First-principles data

1. tetragonal Mg12Y in I4/mmm, No. 139: r2SCAN meta-GGA smallest magnesium–magnesium separation d_min 2.93 Å, minimum Y–Mg interatomic distance 3.59 Å
2. Ag2Co2GeO6 in C2/m: r²SCAN+U minimum Co–O interatomic distance 1.90 Å, minimum Ge–O interatomic distance 1.90 Å, minimum Ag–O interatomic distance 2.41 Å
3. orthorhombic SiH4Se in Amm2, No. 38: r²SCAN+rVV10 smallest hydrogen–hydrogen separation d_min 0.75 Å, minimum Si–H interatomic distance 1.48 Å, minimum Si–Se interatomic distance 2.28 Å
4. monoclinic GaIn3Ca3 in C2/m, No. 12: r2SCAN meta-GGA minimum In–Ga interatomic distance 2.75 Å, smallest indium–indium separation d_min 2.98 Å, minimum Ca–In interatomic distance 3.23 Å, minimum Ca–Ga interatomic distance 3.26 Å
5. tetragonal RhRb4SbBr12 in P4/mmm, No. 123: r²SCAN+rVV10 minimum Rh–Br interatomic distance 2.50 Å, minimum Sb–Br interatomic distance 2.59 Å, minimum Rb–Br interatomic distance 3.53 Å
6. monoclinic HgKBC3N3Cl in P21/c, No. 14: r2SCAN meta-GGA minimum C–N interatomic distance 1.16 Å, minimum B–C interatomic distance 1.56 Å, minimum Hg–B interatomic distance 2.19 Å, minimum Hg–Cl interatomic distance 2.39 Å, minimum K–N interatomic distance 2.89 Å
7. tetragonal GaAu4Ge in P4/mmm, No. 123: r2SCAN meta-GGA minimum Au–Ga interatomic distance 2.63 Å, minimum Au–Ge interatomic distance 2.66 Å
8. tetragonal Mo2La4O11 in P42/n, No. 86: r²SCAN+U minimum Mo–O interatomic distance 1.85 Å, minimum La–O interatomic distance 2.36 Å
9. orthorhombic Ag2TbGdSe4 in Cmm2, No. 35: r2SCAN meta-GGA minimum Ag–Se interatomic distance 2.72 Å, minimum Tb–Se interatomic distance 2.86 Å, minimum Gd–Se interatomic distance 2.88 Å
10. monoclinic Na2Po5 in C2/m, No. 12: r²SCAN+rVV10 smallest polonium–polonium separation d_min 3.12 Å, minimum Na–Po interatomic distance 3.34 Å
11. triclinic FrSbBrF3 in P-1, No. 2: r2SCAN meta-GGA minimum Sb–F interatomic distance 1.95 Å, minimum Sb–Br interatomic distance 3.07 Å, minimum Fr–F interatomic distance 3.08 Å
12. CrNbO4 in Pbcn: r²SCAN+U minimum Nb–O interatomic distance 1.91 Å, minimum Cr–O interatomic distance 1.96 Å
13. Y2FeGe2 in C2/m: r2SCAN meta-GGA minimum Fe–Ge interatomic distance 2.42 Å, minimum Y–Ge interatomic distance 2.93 Å
14. cubic Hg4K3F12 in Im-3, No. 204: r2SCAN meta-GGA minimum Hg–F interatomic distance 2.25 Å, minimum K–F interatomic distance 2.71 Å
15. Ca4Ta2O9 in P63/m: r2SCAN meta-GGA minimum Ta–O interatomic distance 1.88 Å, minimum Ca–O interatomic distance 2.28 Å
16. trigonal TlLiGeF6 in P312, No. 149: r2SCAN meta-GGA minimum Ge–F interatomic distance 1.81 Å, minimum Li–F interatomic distance 2.03 Å, minimum Tl–F interatomic distance 2.78 Å